crystal & case & functional & remark & result \\
\hline
interstitial N at the coincidence interface of C54 TiSi2(001) with two sheets of graphene & one solute atom per 0.59 nm², matched at 1:4 surface cells, rotated by 0.1°, graphene strained by -2.8% and -3.4%, with a the shortest axis and c the longest & r2SCAN+rVV10 & not checked against measurements; an idealized interface, with no sites tried inside the graphene; may not be fully relaxed & free-surface segregation energy from an interstitial site in bulk TiSi2 (negative if bound) (solute on the graphene fracture surface) 3.88 eV \\
interstitial N at the metastable form of the coincidence interface of C54 TiSi2(001) with N-terminated wurtzite AlN(000-1) & one solute atom per 0.79 nm², matched at 4:9 surface cells, rotated by 0.1°, AlN strained by 2.5% and 1.9%, with a the shortest axis and c the longest & DFT (r2SCAN) & not checked against measurements; an idealized interface, with no sites tried inside the AlN; the clean interface may be only metastable; the conductor would break within itself first & ΔE_FS of an interstitial solute, bulk TiSi2 site to TiSi2 fracture surface (negative if bound) -2.32 eV \\
interstitial H at the coincidence interface of C54 TiSi2(001) with Ta-terminated WC-type TaN(0001) & one solute atom per 1.38 nm², matched at 7:19 surface cells, rotated by 4.2°, TaN strained by -1.2% and -1.8%, with a the shortest axis and c the longest & DFT (r2SCAN) & not checked against measurements; an idealized interface, with no sites tried inside the TaN; the host has moments that may be an artifact; the conductor would break within itself first & ΔE_FS of an interstitial solute, bulk TiSi2 site to TiSi2 fracture surface (negative if bound) -0.79 eV \\
interstitial F at the coherent interface of C54 TiSi2(001) with O-terminated α-quartz SiO2(0001) & one solute in every 0.59 nm², 1:1 surface cells coincident, 0.1° twist, SiO2 lattice strained by -2.9% and -3.4%, axes ordered from a (shortest) to c (longest) & DFT (r2SCAN) & not checked against measurements; an idealized interface, with no sites tried inside the SiO2; the host has moments that may be an artifact; the conductor would break within itself first; the fracture surfaces are metastable; the bare oxygen-rich face may have a lower form & ΔE_FS of an interstitial solute, bulk TiSi2 site to TiSi2 fracture surface (negative if bound) -4.93 eV \\
interstitial H at the coincidence interface of C54 TiSi2(001) with bcc Ta(110) & one impurity atom per 1.18 nm², supercell of 6:15 surface unit cells, 10.7° in-plane rotation, 1.6% and 0.2% strain applied to tantalum, indexed with a < b < c & DFT (r2SCAN) & not checked against measurements; an idealized interface, with no sites tried inside the Ta; the conductor would break within itself first & free-surface segregation energy from an interstitial site in bulk TiSi2 (negative if bound) (solute on the Ta fracture surface) -1.66 eV \\
interstitial hydrogen at the commensurate interface between C54-phase TiSi2(001) and titanium-terminated TiN(111) & one solute in every 1.38 nm², 7:19 surface cells coincident, 4.2° twist, TiN lattice strained by -3.1% and -3.6%, axes ordered from a (shortest) to c (longest) & DFT (r2SCAN) & not checked against measurements; an idealized interface, with no sites tried inside the TiN; may not be fully relaxed; the host has moments that may be an artifact; the interface was relaxed in a higher electronic state; the conductor would break within itself first & bulk-to-free-surface segregation energy of an interstitial solute, bulk TiSi2 to TiN fracture surface (negative ⇒ segregation favoured) -1.85 eV \\
interstitial N at the coincidence interface of C54 TiSi2(001) with Ru(0001) & one impurity atom per 0.79 nm², supercell of 1:3 surface unit cells, 29.9° in-plane rotation, 2% and 1.4% strain applied to ruthenium, indexed with a < b < c & DFT (r2SCAN) & not checked against measurements; an idealized interface, with no sites tried inside the Ru; the conductor would break within itself first & free-surface segregation energy from an interstitial site in bulk TiSi2 (negative if bound) (solute on the Ru fracture surface) -1.83 eV \\